Calculated properties

compound; space group; system; theory; remark; result
monoclinic HfO2; P21/c; Al on Hf's site next to Ba on Hf's site; HSE06 hybrid DFT; -; E_bind for Al_Hf[-] + Ba_Hf[2-] -> (Al_Hf–Ba_Hf)[3-] (energy cost of separating the pair) 0.58 eV
baddeleyite (ZrO2); -; Y–F complex (Y_Zr–F_i); HSE06 hybrid DFT; "Y_Zr–F_i can rearrange into a lower defect; F_i can rearrange into a lower defect"; E_bind for Y_Zr[-] + F_i[-] -> (Y_Zr–F_i)[2-] (energy cost of separating the pair) 0.20 eV